optB88-vdW predicts that B1 silver bromide has an average electron effective mass of 0.20 mₑ. Measurements on it find an electron mass of 0.287 m_e (polaron).